Calculations on ordered In0.2Al0.8Sb (Cm, #8) with PET-OMat-S (machine-learned potential) yield a volume per atom of 31.4 Å3/atom.
With r2SCAN+rVV10, we obtain for Na4SrCaV8O24 (P422, #89) (remark: doubtful: it includes the strain energy of another functional's geometry) a formation energy of -2.68 eV/atom.
With PBE+D3(BJ), we obtain for Sb incorporated on the Cd sublattice (SbCd) in ordered Mg0.5Cd0.5Cl2 (C2/m, #12) (1 in 6) an energy of substitution of 2.58 eV.
With GGA-PBEsol, we obtain for a neutral I vacancy in La2Al2I (P63/mmc) (30-atom cell) a D(E) averaged from about 0.4 eV below to about 0.4 eV above EF of 0.594 states/eV per atom.